Simulation summary

RuCp2 adsorbed on α-quartz SiO2(10-10) with 7.6 vicinal silanols per nm², not dissociated, surface concentration 0.76E14 cm-2 by r2SCAN+rVV10 => shortest nonbonded distance from adsorbate Ru to surface H 2.57 Å, largest change in Ru-C bond length on adsorption 0.030 Å
bare β-Ga2O3(010), Si atom (in SiH2; bonded to 2 H, and to 2 O of the surface) of reacted SiH2Cl2 (split into SiH2 (on O) and 2 × Cl (on Ga)), coverage 0.73 per nm² by PBEsol ΔSCF on r2SCAN+rVV10 geometries (remark: its lab check passed, but had no case like this; the surface is metastable, as it has a lower form; other products may be lower) => core-level Si 2p3/2 binding energy (from the vacuum level of the adsorbate-free surface, calibrated to one measured line) 107.77 eV